Simulation summary

formula; case; method; shortest bond from adsorbate O to surface Ir [Å]; O-C bond length within the adsorbate [Å]; C-H bond length within the adsorbate [Å]
HCOO on the (211) surface of iridium precovered with 9.1 CO species per nm²; 1.09 nm² cell; rev-vdW-DF2; 2.11; 1.27; 1.11